Computed values

crystal  symmetry  method  remark  result
Hg2Zn2Se3S  Pm  SevenNet-0 (machine-learned potential)  -  lowest ω_opt(Γ) (< 0 if imaginary) 23.79 cm⁻¹
NiRu3Ge4  Pm  MACE-MPA-0 (machine-learned potential)  -  lowest ω_opt(Γ) (< 0 if imaginary) 97.15 cm⁻¹
Cu4IrTa  F-43m  SevenNet-l3i5 (machine-learned potential)  -  lowest ω_opt(Γ) (< 0 if imaginary) 39.98 cm⁻¹
ZrLiRbF6  P312  PBEsol  -  lowest ω_opt(Γ) (< 0 if imaginary) 64.66 cm⁻¹; ε∞ (isotropic average) 2.029; static refractive index n(0) averaged over directions 1.424; birefringence (ne − no) -0.021
ZrRuCoGa  F-43m  MACE-MPA-0 (machine-learned potential)  -  lowest ω_opt(Γ) (< 0 if imaginary) 181.6 cm⁻¹
AlCo4Pt4  I4/mmm  r2SCAN  -  lowest ω_opt(Γ) (< 0 if imaginary) 99.91 cm⁻¹
Y2FeAl4Ge2  I4/mmm  SevenNet-0 (machine-learned potential)  -  lowest ω_opt(Γ) (< 0 if imaginary) 64.11 cm⁻¹
AuK5As2  R-3m  PBEsol  -  lowest ω_opt(Γ) (< 0 if imaginary) 48.96 cm⁻¹
FeRu2Ti3  P4/mmm  MACE-MPA-0 (machine-learned potential)  -  lowest ω_opt(Γ) (< 0 if imaginary) 100.6 cm⁻¹
ScNiLiAl  F-43m  PBEsol  -  lowest ω_opt(Γ) (< 0 if imaginary) 166.4 cm⁻¹
RuLa3Si  Pm-3m  PBEsol  -  lowest ω_opt(Γ) (< 0 if imaginary) -38.35 cm⁻¹
AlCu4Lu5  P4/mmm  PET-OMat-S (machine-learned potential)  -  lowest ω_opt(Γ) (< 0 if imaginary) 39.15 cm⁻¹
MgCeRu2P2  P-3m1  PET-OMat-S (machine-learned potential)  -  lowest ω_opt(Γ) (< 0 if imaginary) 96.36 cm⁻¹
GaPt9Sc2  P4/mmm  MACE-MPA-0 (machine-learned potential)  -  lowest ω_opt(Γ) (< 0 if imaginary) 55.00 cm⁻¹
Ag4HfSc3  P4/mmm  MACE-MPA-0 (machine-learned potential)  -  lowest ω_opt(Γ) (< 0 if imaginary) 53.46 cm⁻¹
MoTaO5  P4/nmm  MACE-MPA-0 (machine-learned potential)  -  lowest ω_opt(Γ) (< 0 if imaginary) 40.49 cm⁻¹
Fe2CoGe  P4/mmm  r2SCAN  doubtful  lowest ω_opt(Γ) (< 0 if imaginary) 162.0 cm⁻¹
HfSeI2  R3m  vdW-DF2  -  lowest ω_opt(Γ) (< 0 if imaginary) 63.15 cm⁻¹
Ta3MnFe2  P4/mmm  PET-OMat-S (machine-learned potential)  -  lowest ω_opt(Γ) (< 0 if imaginary) 74.86 cm⁻¹
MnNi5Ga4  P4/mmm  PET-OMat-S (machine-learned potential)  -  lowest ω_opt(Γ) (< 0 if imaginary) 66.92 cm⁻¹
NbHf2Mg2  I4/mmm  PET-OMat-S (machine-learned potential)  doubtful: it relaxed to a cell whose proportions differ from the given one's by over 8%  lowest ω_opt(Γ) (< 0 if imaginary) 62.30 cm⁻¹
Tl5Zr4Sc  P4/mmm  PET-OMat-S (machine-learned potential)  -  lowest ω_opt(Γ) (< 0 if imaginary) 32.31 cm⁻¹
NiMn6As2  P-62m  SevenNet-l3i5 (machine-learned potential)  -  lowest ω_opt(Γ) (< 0 if imaginary) 89.81 cm⁻¹
Al2Cu4AgNi5  Cm  MACE-MPA-0 (machine-learned potential)  -  lowest ω_opt(Γ) (< 0 if imaginary) 95.04 cm⁻¹
Gd3In5O12  Ia-3d  r2SCAN  -  lowest ω_opt(Γ) (< 0 if imaginary) 62.72 cm⁻¹
NbV2B4  Immm  PET-OMat-S (machine-learned potential)  -  lowest ω_opt(Γ) (< 0 if imaginary) 223.3 cm⁻¹
TiAg2Al  P4/mmm  HISS  -  lowest ω_opt(Γ) (< 0 if imaginary) 83.08 cm⁻¹
Ni6PdCo2  C2/m  MACE-MPA-0 (machine-learned potential)  -  lowest ω_opt(Γ) (< 0 if imaginary) 116.4 cm⁻¹
Ti2SrBaO6  Pmm2  MACE-MPA-0+D3(BJ) (machine-learned potential)  -  lowest ω_opt(Γ) (< 0 if imaginary) -56.01 cm⁻¹
AlMo3Nb3Ta  R3  MACE-MPA-0 (machine-learned potential)  -  lowest ω_opt(Γ) (< 0 if imaginary) 89.89 cm⁻¹
Ru3WHf2Si3  Amm2  PET-OMat-S (machine-learned potential)  -  lowest ω_opt(Γ) (< 0 if imaginary) 81.08 cm⁻¹
Ni3WV3Si5  R3m  MACE-MPA-0 (machine-learned potential)  -  lowest ω_opt(Γ) (< 0 if imaginary) 65.98 cm⁻¹